| Crystal | Space group | Method | Result |
|---|---|---|---|
| MgMnO2 | #122 | r2SCAN+U | bulk elastic modulus 122 GPa |
| Li2MgCdHfO5 | #5 | DFT (r2SCAN) | E_f -2.57 eV per atom |
| Be3P4 | C2221 | r2SCAN+rVV10 | calculated bandgap 1.46 eV |
| GeSi2N4 | #176 | DFT (r2SCAN) | mean atomic volume 11.0 Å^3/atom |
| A15 Ta3Sn | - | DFT (r2SCAN) | G 38 GPa; Young modulus 106 GPa |
| ZnHf2O5 | #9 | DFT (r2SCAN) | mean atomic volume 11.4 Å^3/atom |
| Y4Rh7Ge6 | I4/mmm | the RPA on formation and cohesion (on r2SCAN's orbitals) | RPA cohesive energy 5.59 eV per atom; compound formation energy from RPA total energies -0.90 eV per atom |
| Sc2Cr3O12 | #147 | DFT (r2SCAN) | density 4.24 g cm⁻³; formation energy with respect to competing phases 473 meV atom⁻¹; cohesive energy per atom 5.01 eV per atom; total density of states (TDOS) at EF 0.23 per eV per atom |
| Sc2V2O7 | Fd-3m | DFT (r2SCAN) | density 4.44 g cm⁻³; formation energy with respect to competing phases 73 meV atom⁻¹; cohesive energy per atom 6.52 eV per atom |
| Ba2NiAlN3 | #14 | r2SCAN+rVV10 | mean atomic volume 18.1 Å^3/atom |
| La3BiS3 | #161 | HSE06 with spin-orbit coupling | calculated bandgap 0.64 eV |
| BPF6 | #1 | r2SCAN+rVV10 | density 2.35 g cm⁻³; formation energy with respect to competing phases 17 meV atom⁻¹; cohesive energy per atom 4.66 eV per atom |